First-principles data

When antipolar orthorhombic (Pbca) ZrO2 with Sc on 6.25% of cation sites, compensating vacancies on 1.56% and uncompensated vacancies on 3.12% of O sites (stress-free, one quasi-random Zr30Sc2O61 cell) is calculated with DFT (PBEsol) (remark: not checked against measurements), the shortest cell edge in the pseudocubic setting is 5.021 angstrom, the middle pseudocubic lattice parameter is 5.060 angstrom and the longest edge of the pseudocubic cell is 5.234 angstrom.
When vacancy-mediated W diffusion in ruthenium monoaluminide (Pm-3m, no. 221) (starting from W on Ru's site and a vacancy of Ru, whose lowest pair has W moved to Al's site, rich limits set by the pure elements or spontaneous vacancies, ignoring other compounds) is calculated with RPBE on r2SCAN geometries (remark: the same calculation in r2SCAN missed its lab check; an upper bound; diffusion in real samples may be far faster), the Ru-rich activation energy for diffusion via equilibrium vacancies is 3.39 eV and the Al-rich activation energy for diffusion via equilibrium vacancies is 2.12 eV.
We ran optB88-vdW//rev-vdW-DF2 on adsorbed SiH2Cl2 on Si-terminated Mo3Si(110) carrying 14.8 pre-adsorbed F per nm² (1.35 nm² cell) (remark: the same calculation in rev-vdW-DF2 missed its lab check on clean surfaces; the surface itself rearranges; the layer rearranges into a lower form than its reference; it may split as it lands; may include a further rebuilding of the surface) and found that its adsorption energy (negative values indicate binding) is -0.46 eV.
We ran rev-vdW-DF2 on the band of the C-H stretch of CH3 bonded to N (the lower in wavenumber of 2 such; one mode per cell) at the reacting site after the step SiMe3(NMe2) → SiMe3* + NMe2* on W(110) with 0.5 ML O in threefold hollows, (2×1) (1.1 nm² cell) (remark: the product may have lower forms) and found that its mean internuclear distance r of the bonds taking part in the stretch is 1.118 angstrom.